compound & space group & method & result \\
\hline
trigonal RbLiSeCl$_6$ & No. 149 & r2SCAN+rVV10 shifted to the HSE06 gap & threshold energy for direct absorption of 1 per micrometer 3.94 eV; calculated absorption threshold measured from the band-gap energy 0.05 eV; threshold energy for direct absorption of 10 per micrometer 3.94 eV; optical absorption coefficient for vertical transitions at a wavelength of 589 nm 0.00 per μm; photovoltaic efficiency limit of a 0.5 μm film from direct optical transitions 0.1 % \\
monoclinic Ti$_3$Te$_4$ & No. 12 & r2SCAN & mass per unit volume 6.19 g/cm3 \\
cubic CuTe$_2$ & No. 205 & r2SCAN & spectral reflectance R(λ) at 450 nm 49 %; spectral reflectance R(λ) at 550 nm 50 %; spectral reflectance R(λ) at 633 nm 51 %; spectral reflectance R(λ) at 650 nm 51 % \\
orthorhombic Sc$_4$In$_3$Sn & No. 25 & r2SCAN & formation energy -0.5 eV/atom \\
orthorhombic Cs$_2$MoC$_2$O$_4$S$_5$ & No. 33 & HSE06 & calculated energy gap 2.5 eV \\
trigonal LaCu$_2$InO$_4$ & No. 164 & r2SCAN & formation energy -1.8 eV/atom \\
trigonal LiScP$_2$S$_6$ & No. 163 & r2SCAN with spin–orbit coupling & spin splitting of the valence band 0.00 meV; spin-splitting coefficient α$_{VB}$ 0.00 eV Å; conduction-band spin splitting 0.00 meV; k-linear conduction-band spin-splitting coefficient 0.00 eV Å \\
monoclinic FrTl$_5$Br$_6$ & No. 12 & r2SCAN+rVV10 & m$_e$* (7° from [001]) 0.45 m₀; m$_e$*[010] 0.56 m₀; electron effective mass at 7° from the normal to the bc plane 0.62 m₀ \\